monoclinic HfO2 (P21/c), Co interstitial (Co_{i}), total spin moment of 1 μB in the +2 charge state and 2 μB in the +1 charge state by r2SCAN (remark: a lower electronic state was found; the host also self-traps holes; such values missed their lab check) → spectral width of the emission at T = 0 K (h⁺ capture, initial q = +1) 0.56 eV